* KAgO2 (Cmcm): r2SCAN meta-GGA highest hole effective mass in any crystal direction 11.87 m₀, splitting between the top two valence bands at the VBM 0.06 eV, smallest splitting between the lowest and next conduction bands near the conduction band minimum 0.00 eV, smallest separation ΔE_min to the next band for near-edge hole states 0.01 eV, energy of the lowest opposite-spin conduction state above the conduction band minimum 0.00 eV, depth of the highest opposite-spin valence state below the valence band maximum 0.00 eV
* BiThTe (P4/nmm): r2SCAN+rVV10 formation energy from the elements -1.09 eV atom⁻¹
* La2RuAl (Fm-3m): DFT (PBEsol) net spin moment 0.00 μB/atom
* CaAs2 (I4/mmm): r2SCAN+rVV10 crystallographic density Dx 4.40 g cm⁻³, cohesive energy per atom 3.54 eV atom⁻¹, DOS(EF) 0.309 per eV per atom
* CaGa2N2 (P63/mmc): DD-r2SCANH with spin-orbit coupling minimum direct energy gap less the fundamental gap with the dielectric-dependent hybrid DD-r²SCANH 0.00 eV
* MgPt(BO3)2 (R-3): r2SCAN meta-GGA net spin moment 0.00 μB/atom
* Rb2PtSe2 (Immm): HSE06 hybrid DFT calculated lowest direct bandgap 2.69 eV
* CsAsO2 (P21): r2SCAN+rVV10 net spin moment 0.00 μB/atom